According to HSE, the yttrium-tin pair (Y_Hf–Sn_Hf) in monoclinic HfO2 (space group P21/c) (charge 0, spin 1/2, about C1 symmetry, nucleus: O with 3 Hf at 2.05 to 2.13 Å, 2.74 Å from the atom with the most spin) has a principal ¹⁷O hyperfine value (smallest in size) of 0.87 MHz, a principal ¹⁷O hyperfine value (middle in size) of 0.92 MHz, a principal ¹⁷O hyperfine value (largest in size) of -11.1 MHz and a core-polarization part of the isotropic ¹⁷O hyperfine coupling of 3.18 MHz.